Crystal & System & Functional & Remark & Result \\
\hline
V on Si's site with added H near the interface of nitrided SiO2 on the polar faces of 4H-SiC & 3.1 Å into the 4H-SiC from interface 1, the Si face, (0001), of 4H-SiC against nitrided SiO2 & HISS & one site in one model; not checked against measurements & binding energy (positive if bound) relative to a free H atom (charge +1 before and after) 2.43 eV; binding energy (positive if bound) relative to a free H atom (charge 0 before and after) 1.83 eV; binding energy (positive if bound) relative to a free H atom (charge -1 before and after) 0.66 eV; binding energy (positive if bound) relative to a free H atom (Fermi level at the VBM of 4H-SiC) 3.03 eV; binding energy (positive if bound) relative to a free H atom (Fermi level at mid-gap of 4H-SiC) 1.74 eV; binding energy (positive if bound) relative to a free H atom (Fermi level at the CBM of 4H-SiC) 1.88 eV \\
Si on Ga's site with added H near the interface of Al2O3 on GaN(0001) & 3.5 Å into the GaN from interface 1, the Ga face, (0001), of GaN against Al2O3 & HISS & one site in one model; the passivant doesn't stay bonded at the defect; not checked against measurements & binding energy (positive if bound) relative to a free H atom (charge +1 before and after) -0.65 eV \\
H-decorated O vacancy near the interface of Al$_2$O$_3$ with 4H-SiC(0001) & 0.8 Å into the amorphous Al2O3 from interface 1, the Si face, (0001), of 4H-SiC against Al2O3 & HISS & one site in one model; a lower structure may be missing; the passivant doesn't stay bonded at the defect; not checked against measurements & binding energy (positive if bound) relative to a free H atom (charge +2 before and after) 2.33 eV; binding energy (positive if bound) relative to a free H atom (Fermi level at the VBM of 4H-SiC) 3.52 eV \\
S on Si's site with added H near the interface of SiO2 on Si0.75Ge0.25(001) strained to Si & 3.9 Å into the Si0.75Ge0.25 from interface 1 & r2SCAN & one site in one model; not checked against measurements & binding energy (positive if bound) relative to a free H atom (charge +1 before and after) 2.73 eV; binding energy (positive if bound) relative to a free H atom (charge 0 before and after) 2.60 eV; binding energy (positive if bound) relative to a free H atom (Fermi level at the VBM of Si0.75Ge0.25) 2.73 eV; binding energy (positive if bound) relative to a free H atom (Fermi level at mid-gap of Si0.75Ge0.25) 2.73 eV; binding energy (positive if bound) relative to a free H atom (Fermi level at the CBM of Si0.75Ge0.25) 2.60 eV \\
Si dangling bond (backed by three N) after H addition, near the Si$_3$N$_4$/GaN(1$\bar{1}$00) interface & 5.0 Å into the amorphous Si3N4 from interface 2 & HSE06 & one site in one model; a lower structure may be missing; a form with H as a separate proton is probably lower; not checked against measurements & binding energy (positive if bound) relative to a free H atom (charge 0 before and after) 3.75 eV; binding energy (positive if bound) relative to a free H atom (Fermi level at the VBM of GaN) 0.16 eV; binding energy (positive if bound) relative to a free H atom (Fermi level at mid-gap of GaN) 1.77 eV \\
near-interface V_Ga-H defect in an Al$_2$O$_3$/As-terminated In$_{0.5}$Ga$_{0.5}$As(001) stack & 5.4 Å into the In0.5Ga0.5As from interface 1, the upper As-terminated (001) face of In0.5Ga0.5As against Al2O3 & HSE06 & one site in one model; the defect moves or rebonds away from this site; includes a wider rearrangement of the stack; not checked against measurements & binding energy (positive if bound) relative to a free H atom (charge +2 before and after) 2.42 eV; binding energy (positive if bound) relative to a free H atom (charge +1 before and after) 1.91 eV; binding energy (positive if bound) relative to a free H atom (charge 0 before and after) 2.63 eV; binding energy (positive if bound) relative to a free H atom (Fermi level at the VBM of In0.5Ga0.5As) 2.10 eV; binding energy (positive if bound) relative to a free H atom (Fermi level at mid-gap of In0.5Ga0.5As) 2.05 eV \\
near-interface O vacancy with incorporated H in the HfO$_2$/Ge(001) stack & 0.4 Å into the amorphous HfO2 from interface 1, the upper (001) face of Ge against HfO2 & HISS & one site in one model; includes a wider rearrangement of the stack; the carrier is trapped on other atoms nearby; the passivant doesn't stay bonded at the defect; not checked against measurements & binding energy (positive if bound) relative to a free H atom (charge +1 before and after) 4.24 eV \\
substitutional C on the O site plus added H near the a-SiO$_2$/a-InGaZnO$_4$ heterointerface (interface model 2) & 6.6 Å into the amorphous InGaZnO4 from interface 1 & HSE06 & one site in one model; includes a wider rearrangement of the stack; an unsure charge correction; the defect moves or rebonds away from this site; its depth differs with its charge; not checked against measurements & binding energy (positive if bound) relative to a free H atom (charge +4 before and after) 2.72 eV \\
an O vacancy with added H near the interface of amorphous Al2O3 on amorphous SiO2 & 2.6 Å into the amorphous Al2O3 from interface 1 & HISS & one site in one model; includes a wider rearrangement of the stack; a lower structure may be missing; the passivant doesn't stay bonded at the defect; its depth differs with its charge; not checked against measurements & binding energy (positive if bound) relative to a free H atom (Fermi level at the VBM of amorphous Al2O3) 5.50 eV; binding energy (positive if bound) relative to a free H atom (Fermi level at mid-gap of amorphous Al2O3) 2.25 eV \\
N on Si's site with added H near the SiO$_2$/Si(001) interface, model 2 & 0.8 Å into the amorphous SiO2 from interface 1 & HISS & one site in one model; includes a wider rearrangement of the stack; its rebonding leaves an atom further out short of a bond; its depth differs with its charge; not checked against measurements & binding energy (positive if bound) relative to a free H atom (charge +1 before and after) 2.38 eV; binding energy (positive if bound) relative to a free H atom (Fermi level at the VBM of Si) 3.21 eV; binding energy (positive if bound) relative to a free H atom (Fermi level at mid-gap of Si) 3.92 eV \\
O vacancy plus H close to the interface between monoclinic-phase HfO$_2$(001) and amorphous SiO$_2$ & 2.5 Å into the monoclinic HfO2 from interface 1 & r2SCAN & one site in one model; not checked against measurements & binding energy (positive if bound) relative to a free H atom (charge 0 before and after) 2.58 eV \\
N_O with added H near the a-Al$_2$O$_3$/a-InGaZnO$_4$ interface & 6.5 Å into the amorphous InGaZnO4 from interface 1 & HISS & one site in one model; the passivant doesn't stay bonded at the defect; not checked against measurements & binding energy (positive if bound) relative to a free H atom (charge 0 before and after) 4.16 eV; binding energy (positive if bound) relative to a free H atom (Fermi level at the CBM of amorphous InGaZnO4) 2.74 eV \\
N dangling-bond site backed by two Si with H added, close to the Si$_3$N$_4$/polar-Al$_{0.25}$Ga$_{0.75}$N interfaces & 5.3 Å into the amorphous Si3N4 from interface 1, the metal face, (0001), of Al0.25Ga0.75N against Si3N4 & HSE06 & one site in one model; a lower structure may be missing; not checked against measurements & binding energy (positive if bound) relative to a free H atom (Fermi level at mid-gap of Al0.25Ga0.75N) 4.32 eV; binding energy (positive if bound) relative to a free H atom (Fermi level at the CBM of Al0.25Ga0.75N) 2.81 eV \\
near-interfacial N-DB (backed by 2 Si, H added) in the Si$_3$N$_4$/Si(001) stack & 3.1 Å into the amorphous Si3N4 from interface 1 & HSE06 & one site in one model; a lower structure may be missing; not checked against measurements & binding energy (positive if bound) relative to a free H atom (charge 0 before and after) 4.84 eV; binding energy (positive if bound) relative to a free H atom (Fermi level at the VBM of Si) 4.40 eV; binding energy (positive if bound) relative to a free H atom (Fermi level at mid-gap of Si) 3.84 eV; binding energy (positive if bound) relative to a free H atom (Fermi level at the CBM of Si) 3.27 eV \\
V_O–H complex near the a-HfO$_2$/a-Al$_2$O$_3$ interface & 0.9 Å into the amorphous Al2O3 from interface 1 & HISS & one site in one model; a lower structure may be missing; not checked against measurements & binding energy (positive if bound) relative to a free H atom (Fermi level at mid-gap of amorphous HfO2) 2.56 eV \\
a Si vacancy with added H near the interface of HfO2/SiO2 on Si0.75Ge0.25(001) strained to Si & 3.1 Å into the Si0.75Ge0.25 from interface 1, the upper (001) face of Si0.75Ge0.25 against SiO2 & HSE06 & one site in one model; the defect moves or rebonds away from this site; not checked against measurements & binding energy (positive if bound) relative to a free H atom (charge -2 before and after) 2.35 eV; binding energy (positive if bound) relative to a free H atom (Fermi level at mid-gap of Si0.75Ge0.25) 3.08 eV; binding energy (positive if bound) relative to a free H atom (Fermi level at the CBM of Si0.75Ge0.25) 2.62 eV \\